Computed values

Calculations on WCo3In2 (space group P4/mmm) with SCAN+rVV10 yield a density of states within about 0.2 eV of the Fermi level of 0.808 states/eV per atom.
With HSE06, we obtain for MgS2 (space group Pa-3) (-1% biaxial strain in the (001) plane) a theoretical band gap of 3.64 eV.
Calculations on KYO2 (space group P6_3/mmc) with optPBE-vdW yield a volume of 16.4 Å³/atom.
Calculations on Zr2TaNb5Se12 (space group P1) with MACE-MPA-0+D3(BJ) (machine-learned potential) yield a bulk modulus of 51 GPa.